Computed values

1. AgNaBrCl (P-6m2): r2SCAN+rVV10 hull distance 98 meV/atom, cohesive energy (E_coh) 2.97 eV per atom, volumetric mass density 3.74 g cm⁻³
2. C10H10ClN3O2S (Cc): r2SCAN+rVV10 hull distance 308 meV/atom, cohesive energy (E_coh) 4.77 eV per atom, volumetric mass density 1.61 g cm⁻³